At the HSE06 level, the La–vacancy complex (La(Zr)–V(O)) in monoclinic ZrO2 (space group No. 14) (charge -2, spin 1/2, on the O site with 3 Zr at a mean 2.09 Å, about C1 symmetry, nucleus: Zr with 7 O at 2.06 to 2.26 Å, 3.55 Å from the atom with the most spin) (remark: hardly checked against measurements for such a metal; much of the isotropic part may be the PAW potential's error; the isotropic part is numerically unsure by about 3 MHz; the orbital term is left out, and may be large; the isotropic part lacks core polarization) shows a smallest-magnitude principal value of the ⁹¹Zr hyperfine tensor of -5.98 MHz, an intermediate-magnitude principal value of the ⁹¹Zr hyperfine tensor of -6.96 MHz and a largest-magnitude principal value of the ⁹¹Zr hyperfine tensor of -8.62 MHz.